Relaxed structures from a DFT study of the reaction C8H17S* + H2 → OctSH + H* at a full inhibitor layer of 1-octanethiol (bound by OctSH → C8H17S* + ½ H2; 5.9 per nm²) on bare Mo(110)

They can include metastable forms and reference structures, such as a clean host or a free molecule. Learned potentials proposed many of the starting structures, and made any amorphous part.

A slab (C64H137Mo88S8), relaxed in r2SCAN+rVV10 with the first 44 atoms held:
297
Lattice="12.9631 0 0 -6.1003 11.8623 0 0 0 35" pbc="T T F"
Mo 6.482 0 6
Mo 9.15 0.539 6
Mo 11.819 1.078 6
Mo 1.525 1.618 6
Mo 4.194 2.157 6
Mo 6.863 2.696 6
Mo 9.532 3.235 6
Mo -0.762 3.774 6
Mo 1.906 4.314 6
Mo 4.575 4.853 6
Mo 7.244 5.392 6
Mo -3.05 5.931 6
Mo -0.381 6.47 6
Mo 2.288 7.01 6
Mo 4.957 7.549 6
Mo 7.625 8.088 6
Mo -2.669 8.627 6
Mo 0 9.166 6
Mo 2.669 9.706 6
Mo 5.338 10.245 6
Mo -4.957 10.784 6
Mo -2.288 11.323 6
Mo 0 0 8.223
Mo 2.669 0.539 8.223
Mo 5.338 1.078 8.223
Mo 8.007 1.618 8.223
Mo 10.676 2.157 8.223
Mo 0.381 2.696 8.223
Mo 3.05 3.235 8.223
Mo 5.719 3.774 8.223
Mo 8.388 4.314 8.223
Mo -1.906 4.853 8.223
Mo 0.763 5.392 8.223
Mo 3.431 5.931 8.223
Mo 6.1 6.47 8.223
Mo 8.769 7.01 8.223
Mo -1.525 7.549 8.223
Mo 1.144 8.088 8.223
Mo 3.813 8.627 8.223
Mo 6.482 9.166 8.223
Mo -3.813 9.706 8.223
Mo -1.144 10.245 8.223
Mo 1.525 10.784 8.223
Mo 4.194 11.323 8.223
Mo 11.801 1.09 10.422
Mo 1.545 1.591 10.438
Mo 6.832 2.716 10.426
Mo 9.545 3.216 10.434
Mo 1.882 4.338 10.438
Mo 9.886 5.957 10.442
Mo 4.944 7.578 10.428
Mo 2.656 9.721 10.435
Mo 0.407 11.854 10.432
Mo 9.166 0.544 10.454
Mo 4.194 2.156 10.455
Mo -0.769 3.773 10.457
Mo 4.574 4.854 10.467
Mo 7.228 5.393 10.462
Mo -0.403 6.463 10.451
Mo 2.273 7.011 10.473
Mo 7.61 8.088 10.463
Mo -2.682 8.608 10.462
Mo 0.013 9.161 10.473
Mo 5.35 10.234 10.456
Mo -4.94 10.78 10.468
Mo -2.27 11.315 10.466
Mo 3.024 3.215 12.541
Mo 5.373 1.017 12.594
Mo 8.022 1.616 12.554
Mo 0.379 2.647 12.56
Mo 8.388 4.271 12.575
Mo -1.927 4.797 12.552
Mo 3.442 5.968 12.633
Mo 6.103 6.44 12.593
Mo 1.17 8.13 12.588
Mo 3.816 8.602 12.642
Mo -3.799 9.697 12.591
Mo -1.097 10.249 12.578
Mo 4.222 11.317 12.566
Mo -6.076 11.844 12.579
Mo 8.811 6.985 12.698
Mo -1.535 7.571 12.671
Mo 6.482 9.15 12.697
Mo 1.522 10.758 12.652
Mo 2.693 0.543 12.757
Mo 10.679 2.135 12.785
Mo 5.683 3.722 12.764
Mo 0.8 5.353 12.765
H 0.054 6.968 13.675
S 9.276 0.782 14.406
S 4.255 2.252 14.362
S -0.907 3.637 14.38
S 6.995 5.1 14.381
S -4.751 11.176 14.462
S 2.303 5.368 14.716
S -2.769 6.987 14.713
S 5.16 8.368 14.652
H 2.321 7.691 15.478
H -2.587 9.271 15.553
H 5.337 10.606 15.601
H 1.299 1.272 15.811
H 8.917 2.505 15.977
C 2.102 6.732 15.958
C -2.828 8.308 16.009
C 5.062 9.633 16.015
C 1.208 0.217 16.088
C 9.008 1.426 16.13
C 4.122 2.718 16.148
H 3.959 3.797 16.097
C -1.048 4.175 16.15
H -1.027 5.264 16.063
H 6.821 6.683 16.096
C 6.869 5.595 16.161
H 1.052 6.724 16.267
H 4.01 9.669 16.317
H 0.181 0.041 16.419
H 8.033 1.034 16.433
H -3.859 8.343 16.377
H 3.195 2.261 16.498
H 10.908 3.888 16.463
H 5.896 5.234 16.503
H 6.225 2.719 16.578
H 1.007 3.792 16.644
H 8.96 5.348 16.576
H 11.075 1.32 16.698
H 4.068 6.487 16.749
H -0.835 7.953 16.704
H 7.007 9.201 16.796
H -2.871 11.794 16.755
C 5.294 2.372 17.04
C 10.093 1.078 17.124
C 0.018 3.677 17.103
C 8 5.156 17.068
C 3.036 6.428 17.116
C -1.854 7.925 17.11
C 5.967 9.188 17.15
C -3.89 11.658 17.139
H 5.384 1.286 17.159
H 10.088 0.001 17.31
H -0.119 2.612 17.315
H 7.942 4.08 17.265
H -3.999 10.589 17.343
H 2.877 5.387 17.428
H -2.042 6.884 17.402
H 5.742 8.143 17.394
H 3.083 8.365 18.079
H -1.719 9.843 18.089
H 2.111 1.66 18.222
H 9.977 2.911 18.249
H 5.048 4.137 18.242
H 0.14 5.542 18.163
H 8.032 7.007 18.157
H 6.063 11.07 18.204
C 2.875 7.32 18.34
C 2.018 0.588 18.43
C 9.887 1.833 18.436
C 5.082 3.051 18.395
C -0.06 4.489 18.396
C 7.913 5.938 18.379
C -1.941 8.802 18.351
C 5.845 10.018 18.42
H 1.833 7.288 18.68
H -2.974 8.793 18.726
H 0.989 0.446 18.785
H 8.859 1.673 18.78
H 4.09 2.779 18.777
H -1.09 4.459 18.776
H 6.901 5.831 18.795
H 4.805 9.993 18.77
H 9.941 5.649 19.046
H 7.119 2.993 19.094
H 1.916 4.04 19.136
H 4.832 6.911 19.139
H 0.033 8.412 19.105
H 4.015 0.327 19.19
H 11.88 1.501 19.19
H 7.806 9.583 19.188
C 8.924 5.536 19.443
C 2.983 0.201 19.542
C 10.845 1.431 19.549
C 6.119 2.741 19.466
C 0.88 4.033 19.503
C 3.788 6.874 19.477
C -1.003 8.343 19.46
C 6.765 9.53 19.533
H 6.131 1.663 19.676
H 8.805 4.473 19.684
H 3.584 5.818 19.703
H -1.182 7.28 19.669
H 6.568 8.469 19.73
H 10.682 0.378 19.803
H 0.658 2.993 19.77
H -3.23 10.997 19.765
H 5.86 4.592 20.524
H 1.016 5.947 20.476
H 8.898 7.428 20.467
H 3.834 8.749 20.538
H -0.995 10.207 20.53
H 2.891 2.076 20.593
H 10.897 3.332 20.554
H 6.801 11.384 20.622
C 5.845 3.518 20.749
C 0.77 4.911 20.743
C 8.777 6.365 20.713
C -1.15 9.143 20.745
C 2.778 1.009 20.816
C 10.684 2.284 20.8
C 3.641 7.69 20.753
C 6.623 10.322 20.825
H 9.635 2.256 21.121
H 4.825 3.299 21.09
H -0.277 4.929 21.073
H 7.749 6.26 21.088
H 2.6 7.636 21.094
H -2.185 9.057 21.106
H 1.743 0.884 21.159
H 5.584 10.258 21.176
H 7.843 3.458 21.544
H -2.184 6.129 21.463
H 5.603 7.293 21.542
H 0.837 8.855 21.508
H 4.765 0.737 21.597
H -0.346 1.837 21.637
H 2.699 4.455 21.58
H -4.367 9.944 21.589
C 9.75 5.993 21.821
C 3.728 0.625 21.942
C 6.823 3.236 21.881
C 1.649 4.466 21.902
C 4.559 7.223 21.875
C -0.196 8.713 21.85
C 7.557 9.862 21.935
C 11.568 1.85 21.961
H -0.308 7.637 22.035
H 6.81 2.165 22.126
H 9.65 4.926 22.055
H 4.378 6.158 22.071
H 7.392 8.797 22.136
H 11.326 0.817 22.24
H 1.405 3.43 22.169
H -2.496 11.423 22.176
H 1.719 6.39 22.847
H -3.333 7.877 22.843
H -1.277 3.779 22.896
H 6.526 5.114 22.875
H -0.34 10.552 22.947
H 3.63 2.512 22.959
H 4.511 9.078 22.956
H -5.431 11.723 23.004
C 6.526 4.049 23.134
C 1.508 5.354 23.132
C -3.415 6.813 23.089
C 3.53 1.45 23.207
C 11.432 2.752 23.181
C 4.386 8.009 23.168
C -0.402 9.478 23.151
C 7.395 10.659 23.224
H 8.521 6.665 23.448
H 10.381 2.775 23.492
H 5.51 3.822 23.477
H 0.464 5.338 23.465
H 3.358 7.889 23.524
H -1.421 9.297 23.514
H 2.5 1.321 23.561
H 6.364 10.558 23.582
H -1.402 6.633 23.867
H 6.392 7.707 23.933
H 1.619 9.36 23.919
H 5.537 1.198 23.987
H 8.525 4.093 23.962
H 3.465 4.953 23.972
H -3.565 10.34 23.987
H 0.394 2.294 24.065
C -2.431 6.47 24.198
C 0.603 9.112 24.234
C 4.501 1.091 24.322
C 7.516 3.801 24.262
C 2.417 4.945 24.282
C 5.357 7.587 24.262
C -4.601 10.238 24.321
C -0.661 2.317 24.351
H 7.546 2.743 24.537
H -2.518 5.422 24.497
H 5.217 6.537 24.529
H 0.576 8.041 24.453
H 4.367 0.056 24.645
H 2.184 3.935 24.63
H 8.211 9.194 24.605
H 12.033 1.313 24.691
H 2.318 5.623 25.133
H -2.594 7.086 25.085
H 4.367 1.734 25.194
H -0.759 2.997 25.201
H 7.26 4.372 25.157
H 5.226 8.182 25.169
H 0.404 9.647 25.164
H -4.72 10.85 25.218

A molecule (C8H18S), relaxed in r2SCAN+rVV10:
27
C8H18S
C 2.735 -1.166 3.587
C 1.798 -0.2 2.874
C 1.353 -0.707 1.508
C 0.417 0.251 0.783
C -0.03 -0.259 -0.581
C -0.967 0.701 -1.302
C -1.406 0.188 -2.666
C -2.351 1.122 -3.41
S -3.978 1.357 -2.619
H 3.04 -0.786 4.563
H 3.639 -1.338 2.999
H 2.254 -2.134 3.742
H 0.913 -0.018 3.495
H 2.289 0.771 2.754
H 0.858 -1.679 1.627
H 2.237 -0.892 0.886
H 0.914 1.221 0.662
H -0.466 0.438 1.406
H -0.529 -1.228 -0.459
H 0.853 -0.449 -1.204
H -1.851 0.885 -0.684
H -0.469 1.671 -1.426
H -0.522 0.034 -3.297
H -1.88 -0.793 -2.557
H -2.512 0.787 -4.435
H -1.932 2.129 -3.461
H -4.408 0.095 -2.781

A slab (C72H153Mo88S9), relaxed in r2SCAN+rVV10 with the first 44 atoms held:
322
Lattice="12.9631 0 0 -6.1003 11.8623 0 0 0 35" pbc="T T F"
Mo 6.482 0 6
Mo 9.15 0.539 6
Mo 11.819 1.078 6
Mo 1.525 1.618 6
Mo 4.194 2.157 6
Mo 6.863 2.696 6
Mo 9.532 3.235 6
Mo -0.762 3.774 6
Mo 1.906 4.314 6
Mo 4.575 4.853 6
Mo 7.244 5.392 6
Mo -3.05 5.931 6
Mo -0.381 6.47 6
Mo 2.288 7.01 6
Mo 4.957 7.549 6
Mo 7.625 8.088 6
Mo -2.669 8.627 6
Mo 0 9.166 6
Mo 2.669 9.706 6
Mo 5.338 10.245 6
Mo -4.957 10.784 6
Mo -2.288 11.323 6
Mo 0 0 8.223
Mo 2.669 0.539 8.223
Mo 5.338 1.078 8.223
Mo 8.007 1.618 8.223
Mo 10.676 2.157 8.223
Mo 0.381 2.696 8.223
Mo 3.05 3.235 8.223
Mo 5.719 3.774 8.223
Mo 8.388 4.314 8.223
Mo -1.906 4.853 8.223
Mo 0.763 5.392 8.223
Mo 3.431 5.931 8.223
Mo 6.1 6.47 8.223
Mo 8.769 7.01 8.223
Mo -1.525 7.549 8.223
Mo 1.144 8.088 8.223
Mo 3.813 8.627 8.223
Mo 6.482 9.166 8.223
Mo -3.813 9.706 8.223
Mo -1.144 10.245 8.223
Mo 1.525 10.784 8.223
Mo 4.194 11.323 8.223
Mo 11.804 1.092 10.423
Mo 1.539 1.597 10.434
Mo 6.839 2.715 10.422
Mo 9.548 3.222 10.44
Mo 1.883 4.337 10.436
Mo 9.89 5.96 10.441
Mo 4.946 7.572 10.437
Mo 2.654 9.715 10.445
Mo -2.302 11.329 10.429
Mo 0.391 11.843 10.443
Mo 9.16 0.54 10.453
Mo 4.193 2.157 10.452
Mo -0.772 3.777 10.46
Mo 4.584 4.853 10.474
Mo 7.232 5.394 10.467
Mo -0.392 6.468 10.453
Mo 2.283 7.003 10.463
Mo 7.607 8.092 10.458
Mo -2.669 8.615 10.46
Mo 0.012 9.159 10.47
Mo 5.347 10.236 10.452
Mo -4.943 10.78 10.463
Mo 5.361 1.036 12.561
Mo 8.006 1.61 12.551
Mo 0.385 2.658 12.571
Mo 3.025 3.21 12.551
Mo 8.39 4.283 12.57
Mo -1.887 4.821 12.588
Mo 3.423 5.952 12.645
Mo 6.124 6.435 12.621
Mo 1.146 8.086 12.6
Mo 3.851 8.595 12.614
Mo -3.796 9.697 12.592
Mo -1.121 10.216 12.585
Mo 4.227 11.306 12.564
Mo -6.077 11.851 12.571
Mo 2.689 0.544 12.74
Mo 0.797 5.385 12.694
Mo 8.827 6.995 12.673
Mo -1.532 7.534 12.68
Mo 6.49 9.147 12.698
Mo 1.553 10.792 12.721
Mo 10.65 2.122 12.768
Mo 5.673 3.713 12.759
S 9.242 0.74 14.404
S 4.234 2.242 14.377
S -0.956 3.544 14.392
S 6.991 5.036 14.394
S 0.233 9.653 14.491
S -4.757 11.158 14.45
S 5.173 8.306 14.632
S 2.194 5.438 14.715
S -2.775 6.889 14.708
H 2.429 7.729 15.539
H -2.556 9.152 15.596
H 5.383 10.522 15.617
H 0.275 11.703 15.722
H 1.308 1.236 15.819
H 9.113 2.556 15.908
H 4.067 3.91 16.024
H -0.885 5.243 16.003
C 2.12 6.782 15.99
C -2.847 8.191 16.027
C 5.114 9.544 16.024
C 1.219 0.18 16.088
C 9.079 1.481 16.106
C 4.084 2.824 16.133
C -1.011 4.167 16.139
H 7.02 6.674 16.065
C 0.134 10.671 16.056
C 6.917 5.592 16.157
H 1.073 6.869 16.299
H -3.893 8.256 16.344
H 4.068 9.576 16.343
H 0.195 0.001 16.426
H 8.069 1.225 16.436
H -0.9 10.557 16.393
H 3.089 2.51 16.457
H -2.034 3.994 16.48
H 5.901 5.379 16.495
H 1.012 3.671 16.644
H 8.952 5.107 16.627
H 11.123 1.195 16.682
H 6.148 2.549 16.651
H 2.138 10.366 16.747
H -2.857 11.753 16.733
H 4.053 6.342 16.774
H -0.905 7.75 16.808
H 7.064 9.097 16.787
C 10.124 1.05 17.111
C 5.16 2.37 17.093
C 0.019 3.62 17.104
C 7.965 5.033 17.098
C 3.02 6.368 17.142
C 6.026 9.088 17.146
C 1.116 10.258 17.13
C -3.871 11.615 17.128
C -1.943 7.75 17.165
H 5.084 1.292 17.274
H -0.18 2.569 17.338
H 7.779 3.974 17.307
H -3.982 10.546 17.335
H 3.924 11.842 17.317
H 2.77 5.341 17.437
H -2.176 6.708 17.42
H 5.795 8.044 17.391
H 0.982 9.196 17.36
H 0.246 5.499 18.124
H 3.234 8.286 18.113
H 7.232 0.279 18.185
H 2.218 1.615 18.216
H 10.163 2.908 18.2
H 5.185 4.207 18.213
H 8.191 6.885 18.162
H -1.802 9.638 18.205
H 6.155 10.967 18.203
C 2.056 0.55 18.42
C 9.983 1.847 18.406
C 5.018 3.14 18.406
C -0.014 4.463 18.379
C 7.936 5.843 18.394
C 2.943 7.261 18.372
C -2.054 8.595 18.426
C 5.913 9.92 18.416
C 0.945 11.083 18.404
H 1.901 7.319 18.716
H -0.101 11.028 18.73
H 1.013 0.468 18.753
H 8.942 1.785 18.75
H 3.979 3.064 18.751
H -1.045 4.502 18.755
H 6.906 5.869 18.775
H -3.099 8.604 18.764
H 4.869 9.917 18.756
H 9.888 5.321 19.145
H 4.015 0.143 19.216
H 11.939 1.399 19.191
H 6.979 2.707 19.185
H 1.932 3.953 19.153
H 4.862 6.709 19.173
H -0.123 8.072 19.215
H 7.849 9.408 19.202
H 2.891 10.659 19.217
C 10.897 1.389 19.534
C 5.937 2.683 19.528
C 0.892 3.982 19.503
C 8.849 5.34 19.502
C 3.818 6.751 19.511
C 6.804 9.409 19.541
C 1.845 10.636 19.548
C 2.97 0.104 19.552
C -1.168 8.082 19.553
H 3.539 5.715 19.745
H 10.673 0.346 19.787
H 5.724 1.637 19.778
H 0.633 2.952 19.773
H 8.595 4.302 19.751
H -1.422 7.036 19.768
H 6.557 8.361 19.753
H 1.631 9.589 19.791
H -3.331 10.916 19.791
H 11.017 3.292 20.53
H 6.033 4.588 20.523
H 1.067 5.9 20.464
H 9.019 7.238 20.499
H 4.006 8.632 20.538
H 8.035 0.671 20.561
H 3.045 1.996 20.574
H -1.021 9.95 20.609
H 6.94 11.275 20.602
C 0.794 4.872 20.736
C 2.813 0.95 20.808
C 10.767 2.254 20.781
C 5.792 3.547 20.774
C 8.753 6.204 20.753
C 3.728 7.597 20.772
C -1.278 8.906 20.827
C 6.688 10.229 20.817
C 1.695 11.49 20.799
H 1.76 0.942 21.118
H 9.715 2.27 21.097
H 4.738 3.554 21.083
H -0.256 4.92 21.056
H 7.704 6.24 21.078
H 2.682 7.637 21.102
H 5.64 10.237 21.144
H 0.643 11.489 21.113
H -2.325 8.92 21.157
H -0.281 1.775 21.636
H 7.706 3.087 21.64
H 2.703 4.385 21.6
H -2.294 5.714 21.6
H 5.644 7.068 21.595
H 0.646 8.396 21.64
H -4.352 9.723 21.634
H 3.614 11.021 21.649
H 4.732 0.487 21.664
C 11.629 1.794 21.947
C 6.651 3.099 21.946
C 1.649 4.414 21.907
C 9.616 5.731 21.913
C 4.593 7.089 21.917
C 3.678 0.49 21.974
C -0.403 8.4 21.965
C 7.562 9.726 21.957
C 2.562 11.028 21.962
H 4.33 6.049 22.144
H 11.376 0.759 22.207
H 6.404 2.063 22.209
H 1.387 3.383 22.173
H 9.362 4.694 22.162
H -0.651 7.354 22.183
H 7.314 8.681 22.178
H 2.319 9.988 22.211
H -2.664 11.312 22.222
H 8.742 1.074 22.942
H -1.243 3.713 22.903
H 6.72 5.024 22.892
H 1.745 6.34 22.851
H -3.266 7.643 22.886
H 4.7 8.978 22.931
H 3.747 2.4 22.95
H -0.316 10.281 22.995
H -5.311 11.609 22.983
C 1.507 5.308 23.132
C 8.516 0.035 23.204
C 3.523 1.361 23.213
C 11.487 2.679 23.178
C 6.495 3.989 23.172
C 9.472 6.604 23.152
C 4.469 7.935 23.177
C -0.533 9.233 23.233
C 7.429 10.563 23.222
H 0.456 5.318 23.445
H 7.468 0.027 23.525
H 2.472 1.351 23.527
H 10.437 2.682 23.496
H 5.444 3.985 23.484
H 8.423 6.598 23.471
H 3.424 7.929 23.508
H -1.577 9.212 23.568
H 6.384 10.547 23.553
H 0.459 2.246 24.049
H 3.436 4.872 24.015
H -1.552 6.175 24.018
H 6.415 7.474 24.01
H 5.459 0.934 24.085
H 8.43 3.575 24.053
H 1.421 8.789 24.054
H -3.584 10.112 24.052
H 4.357 11.465 24.063
C -0.594 2.247 24.34
C 7.376 3.571 24.341
C 2.382 4.882 24.302
C -2.605 6.17 24.311
C 5.365 7.468 24.315
C 4.405 0.924 24.374
C 0.373 8.767 24.363
C -4.634 10.094 24.356
C 3.305 11.455 24.358
H 2.125 3.876 24.642
H 10.114 5.156 24.638
H 5.119 6.449 24.621
H 12.121 1.236 24.672
H 7.132 2.561 24.678
H 0.141 7.741 24.659
H 8.092 9.069 24.652
H 3.063 10.439 24.677
H -1.938 11.77 24.693
H 9.298 0.251 25.223
H 4.29 1.584 25.236
H -0.7 2.917 25.196
H 7.262 4.246 25.192
H 2.276 5.561 25.151
H -2.713 6.835 25.17
H 5.271 8.113 25.191
H 0.275 9.402 25.246
H -4.734 10.73 25.238

A slab (C64H137Mo88S8), relaxed in r2SCAN+rVV10 with the first 44 atoms held:
297
Lattice="12.9631 0 0 -6.1003 11.8623 0 0 0 35" pbc="T T F"
Mo 6.482 0 6
Mo 9.15 0.539 6
Mo 11.819 1.078 6
Mo 1.525 1.618 6
Mo 4.194 2.157 6
Mo 6.863 2.696 6
Mo 9.532 3.235 6
Mo -0.762 3.774 6
Mo 1.906 4.314 6
Mo 4.575 4.853 6
Mo 7.244 5.392 6
Mo -3.05 5.931 6
Mo -0.381 6.47 6
Mo 2.288 7.01 6
Mo 4.957 7.549 6
Mo 7.625 8.088 6
Mo -2.669 8.627 6
Mo 0 9.166 6
Mo 2.669 9.706 6
Mo 5.338 10.245 6
Mo -4.957 10.784 6
Mo -2.288 11.323 6
Mo 0 0 8.223
Mo 2.669 0.539 8.223
Mo 5.338 1.078 8.223
Mo 8.007 1.618 8.223
Mo 10.676 2.157 8.223
Mo 0.381 2.696 8.223
Mo 3.05 3.235 8.223
Mo 5.719 3.774 8.223
Mo 8.388 4.314 8.223
Mo -1.906 4.853 8.223
Mo 0.763 5.392 8.223
Mo 3.431 5.931 8.223
Mo 6.1 6.47 8.223
Mo 8.769 7.01 8.223
Mo -1.525 7.549 8.223
Mo 1.144 8.088 8.223
Mo 3.813 8.627 8.223
Mo 6.482 9.166 8.223
Mo -3.813 9.706 8.223
Mo -1.144 10.245 8.223
Mo 1.525 10.784 8.223
Mo 4.194 11.323 8.223
Mo 9.168 0.545 10.449
Mo 11.803 1.091 10.424
Mo 1.545 1.592 10.437
Mo 6.834 2.714 10.428
Mo 9.546 3.22 10.439
Mo 1.88 4.335 10.432
Mo 9.886 5.959 10.442
Mo -0.4 6.469 10.45
Mo 4.947 7.58 10.44
Mo 2.653 9.715 10.444
Mo 5.354 10.24 10.447
Mo 0.405 11.851 10.433
Mo 4.196 2.158 10.458
Mo -0.773 3.774 10.457
Mo 4.575 4.853 10.477
Mo 7.223 5.392 10.463
Mo 2.274 7.008 10.469
Mo 7.609 8.09 10.465
Mo -2.679 8.607 10.459
Mo -0.003 9.16 10.456
Mo -4.938 10.782 10.465
Mo -2.273 11.317 10.464
Mo 5.38 1.017 12.588
Mo 8.017 1.616 12.558
Mo 0.383 2.657 12.567
Mo 3.02 3.212 12.56
Mo 8.387 4.277 12.57
Mo -1.894 4.82 12.575
Mo 3.409 5.926 12.647
Mo 6.113 6.44 12.611
Mo 1.116 8.091 12.59
Mo 3.855 8.622 12.644
Mo -3.789 9.701 12.597
Mo -1.104 10.232 12.566
Mo 1.534 10.767 12.63
Mo 4.227 11.317 12.572
Mo -6.081 11.847 12.575
Mo 0.779 5.355 12.709
Mo 8.815 6.984 12.677
Mo -1.496 7.569 12.667
Mo 6.497 9.16 12.698
Mo 2.693 0.541 12.753
Mo 10.66 2.137 12.776
Mo 5.677 3.728 12.763
H 2.647 7.689 13.659
S 9.263 0.755 14.402
S 4.26 2.24 14.365
S -0.964 3.556 14.389
S 6.999 5.073 14.394
S -4.745 11.173 14.454
S 5.24 8.361 14.645
S 2.195 5.323 14.726
S -2.735 6.95 14.687
H -2.528 9.231 15.536
H 2.209 7.619 15.6
H 5.396 10.582 15.626
H 1.318 1.25 15.822
H 8.892 2.437 16.013
C 2.046 6.632 16.038
C -2.787 8.27 15.989
C 5.125 9.601 16.025
C 1.233 0.193 16.091
C 9.001 1.356 16.143
C 4.142 2.732 16.145
H 4.018 3.815 16.082
H -1.102 5.169 16.084
H 6.887 6.674 16.097
C -1.1 4.079 16.166
C 6.9 5.585 16.171
H -3.822 8.316 16.345
H 4.071 9.622 16.317
H 0.211 0.011 16.434
H 8.034 0.944 16.442
H 1.015 6.577 16.399
H 3.2 2.311 16.502
H 10.867 3.768 16.49
H 5.921 5.258 16.527
H 6.244 2.674 16.57
H 0.969 3.741 16.633
H 8.986 5.282 16.574
H 11.071 1.269 16.702
H 4.053 6.409 16.731
H -0.808 7.878 16.694
H -2.836 11.778 16.732
H 7.064 9.156 16.813
C 5.305 2.354 17.035
C 10.095 1.006 17.128
C -0.01 3.6 17.105
C 8.024 5.119 17.073
C 3.04 6.323 17.143
C -1.828 7.872 17.096
C -3.85 11.63 17.126
H 5.366 1.265 17.153
C 6.022 9.144 17.16
H -0.119 2.53 17.309
H 7.936 4.047 17.277
H -3.949 10.558 17.322
H 4.006 11.788 17.296
H -2.039 6.836 17.392
H 5.792 8.098 17.396
H 2.915 5.278 17.453
H 3.097 8.257 18.108
H -1.662 9.792 18.064
H 2.152 1.622 18.224
H 5.116 4.123 18.239
H 0.079 5.458 18.181
H 8.115 6.974 18.152
H 6.106 11.02 18.224
H 9.938 2.818 18.28
C -1.901 8.757 18.332
C 2.063 0.548 18.425
C 5.117 3.036 18.391
C -0.087 4.397 18.407
C 7.965 5.911 18.379
C 2.907 7.209 18.375
C 5.895 9.966 18.435
C 9.882 1.736 18.453
H 1.874 7.168 18.74
H -2.933 8.766 18.708
H 1.038 0.4 18.786
H 8.863 1.54 18.807
H 4.119 2.793 18.776
H -1.108 4.335 18.806
H 6.952 5.836 18.798
H 4.855 9.932 18.785
H 9.985 5.566 19.047
H 7.153 2.917 19.081
H 1.914 3.992 19.105
H 4.885 6.828 19.138
H 0.067 8.331 19.079
H 4.067 0.288 19.171
H 11.893 1.451 19.179
H 7.86 9.536 19.194
C 8.965 5.485 19.445
C -0.968 8.286 19.44
C 3.037 0.157 19.528
C 6.149 2.694 19.457
C 0.886 3.96 19.492
C 3.848 6.777 19.494
C 6.82 9.478 19.543
C 10.865 1.35 19.551
H 6.13 1.616 19.665
H 8.815 4.427 19.692
H 3.662 5.719 19.724
H -1.169 7.229 19.659
H 6.628 8.415 19.736
H -3.173 10.952 19.747
H 10.734 0.291 19.798
H 0.694 2.914 19.759
H 5.951 4.551 20.518
H 1.005 5.871 20.474
H 8.987 7.383 20.457
H -0.919 10.158 20.496
H 2.949 2.028 20.589
H 10.876 3.244 20.57
H 3.888 8.654 20.552
H 6.855 11.328 20.636
C 5.903 3.477 20.742
C 0.782 4.83 20.739
C 8.841 6.325 20.71
C -1.092 9.099 20.72
C 2.838 0.96 20.807
C 10.7 2.188 20.811
C 3.707 7.593 20.77
C 6.68 10.265 20.838
H 9.657 2.126 21.148
H 4.877 3.29 21.086
H -0.259 4.828 21.087
H 7.812 6.247 21.089
H 2.67 7.529 21.121
H -2.124 9.034 21.089
H 1.804 0.833 21.155
H 5.643 10.196 21.193
H 7.9 3.359 21.531
H 2.733 4.404 21.544
H -2.124 6.051 21.459
H 5.681 7.221 21.544
H 0.896 8.778 21.465
H 4.828 0.681 21.576
H -0.306 1.784 21.613
H -4.304 9.887 21.588
C 9.809 5.936 21.819
C -0.136 8.659 21.82
C 3.793 0.57 21.927
C 6.876 3.164 21.871
C 1.688 4.394 21.882
C 4.639 7.136 21.884
C 7.622 9.804 21.941
C 11.614 1.774 21.955
H -0.267 7.587 22.015
H 6.833 2.093 22.111
H 1.467 3.353 22.147
H 9.687 4.872 22.055
H 4.474 6.069 22.078
H 7.459 8.738 22.142
H 11.4 0.736 22.238
H -2.432 11.368 22.16
H 1.738 6.315 22.837
H -3.245 7.825 22.834
H 3.71 2.455 22.949
H -1.254 3.703 22.89
H 6.624 5.045 22.872
H -0.241 10.51 22.9
H 4.577 8.987 22.973
H -5.361 11.664 23.011
C 6.604 3.98 23.128
C 1.55 5.273 23.118
C -3.341 6.763 23.084
C -0.313 9.439 23.116
C 3.604 1.393 23.194
C 11.48 2.671 23.178
C 4.464 7.916 23.18
C 7.467 10.6 23.231
H 8.596 6.63 23.448
H 10.434 2.674 23.506
H 5.586 3.771 23.478
H 0.511 5.237 23.466
H 3.438 7.784 23.539
H -1.328 9.274 23.497
H 2.575 1.27 23.552
H 6.438 10.498 23.596
H 1.719 9.3 23.85
H 8.608 3.99 23.944
H 3.524 4.9 23.929
H -1.327 6.563 23.857
H 6.475 7.635 23.94
H 5.612 1.13 23.968
H 0.463 2.245 24.031
H -3.489 10.28 23.981
C 7.598 3.71 24.248
C -2.356 6.411 24.19
C 0.705 9.07 24.186
C 4.577 1.026 24.305
C -0.587 2.253 24.335
C 2.481 4.873 24.254
C 5.442 7.5 24.27
C -4.522 10.178 24.322
H 0.667 8.002 24.417
H 7.615 2.649 24.515
H -2.454 5.365 24.491
H 5.316 6.447 24.531
H 2.27 3.859 24.601
H -4.673 9.134 24.608
H -1.661 11.852 24.625
H 12.128 1.247 24.683
H 7.354 4.277 25.149
H 2.384 5.546 25.109
H -2.511 7.03 25.077
H 0.53 9.619 25.113
H 4.448 1.667 25.18
H -0.68 2.934 25.184
H 5.305 8.088 25.18
H -4.635 10.79 25.22
